## MgTiNi4 (F-43m, cubic), Cu_{Ni}, 1 out of 16
r2SCAN meta-GGA results
substitution energy: 0.41 eV

## MgSc3Pt2 (Pmc21, orthorhombic), neutral Pt_{Mg}, 24-site supercell, all Δμ = 0 relative to the elemental phases
HSE06 hybrid DFT results
remark: doubtful: it includes the strain energy of another functional's geometry
formation energy: -0.65 eV

## V2CGe (R3m, rhombohedral)
r2SCAN meta-GGA results
volume: 11.7 Å³ per atom

## Ti4C2AsP (P-6m2, hexagonal), (11-20) slab, 7.8 Å slab
HSE06 hybrid DFT results
remark: doubtful: it includes the strain energy of another functional's geometry
surface energy: 2.24 J/m²

## IrPS3Se (C2/m, monoclinic), two-dimensional crystal, layer count 1
r²SCAN+D3(BJ) results
ionization potential: 5.92 eV

## Nb3B2 (P4/mbm, tetragonal)
r2SCAN meta-GGA results
formation energy: -0.72 eV per atom

## Sc4PtZn2Ga (R-3m, rhombohedral), neutral Zn_{Pt}, cell size N_atoms = 32
DFT (PBEsol) results
density of states within about 0.4 eV of the Fermi level: 0.609 states/eV per atom

## Zr3Ti2Ag (P4/mmm, tetragonal)
vdW-DF2 results
calculated band gap: 0.00 eV

## GdPtSi (I41md, tetragonal), (1 0 0) slab, 8.2 Å slab
HSE06 hybrid DFT results
work function: 3.63 eV

## AgAsO3 (C2/m), (110) surface, 12.2 Å film
DFT-LDA results
electron affinity: 6.13 eV

## RhCo3 (P63/mmc, hexagonal), (0001) slab, 4.1 Å slab
DFT (PBEsol) results
density of states within about 0.2 eV of the Fermi level: 0.896 states/eV per atom
largest spin moment on one atom: 1.894 μB

## Pd3AuBi2Sb6 (R-3, rhombohedral), (0001) slab, 11.1 Å slab
HSE06 hybrid DFT results
density of states within about 0.2 eV of the Fermi level: 0.369 states/eV per atom

## Mg3Ir2RhIn3 (P-62m), (10-10) surface, 19.9 Å film
r²SCAN+SOC results
density of states within about 0.2 eV of the Fermi level: 0.422 states/eV per atom

## Sc3HfSn2C2 (P3m1, trigonal), (11-20) slab, 8.3 Å slab
r2SCAN meta-GGA results
mean distance to the nearest neighbour: 2.389 Å
distance between the film's outermost nuclei: 6.706 Å
shortest distance between two atoms: 2.103 Å

## In2Ga2N3As (Cm, monoclinic), neutral F_{i}, 32-site supercell, all Δμ = 0 relative to the elemental phases
HSE06 hybrid DFT results
remark: doubtful: it includes the strain energy of another functional's geometry
formation energy: -3.11 eV

## AgCrO3F (C2/m), sheet, 1 layer
DFT-LDA results
hole mass (harmonic mean over directions): 2.676 m_e

## Ag2CuAlSe4 (I-4, tetragonal), neutral V_{Ag} (site 1 of 2), 32-site supercell, all Δμ = 0 relative to the elemental phases
MACE-MPA-0 (machine-learned potential) results
formation energy: 0.89 eV

## Rb2NaBi (Cmcm, orthorhombic)
DFT (PBEsol) results
calculated band gap: 0.00 eV

## KZn4P3 (R-3m, rhombohedral), As_{P} (6-fold site), 1 out of 12
DFT (PBEsol) results
calculated widest gap near the Fermi level: 0.276 eV
calculated gap between filled and empty levels: 0.276 eV

## PbSe2 (Pa-3), (110) surface, 10.1 Å film
HSE12 results
calculated band gap: 1.75 eV

## Ga6Se5S (P3m1, trigonal), neutral V_{Ga} (site 6 of 6), 36-site supercell, all Δμ = 0 relative to the elemental phases
DFT-LDA results
remark: doubtful: it includes the strain energy of another functional's geometry
formation energy: 2.68 eV

## RaCdSbF (P4/nmm, tetragonal), neutral V_{F}, cell size N_atoms = 32
HSE06 hybrid DFT results
remark: doubtful
net spin moment of the cell: 0.500 μB
largest spin moment on one atom: 0.015 μB

## GaB4As4Sb (I-4)
B3LYP results
calculated band gap: 2.16 eV

## germanium monosulfide, neutral V_{Ge} in a sheet, supercell size: 32 atoms, chemical potential limit: Ge-rich
HSE06 hybrid DFT results
remark: doubtful: it includes the strain energy of another functional's geometry
formation energy: 2.65 eV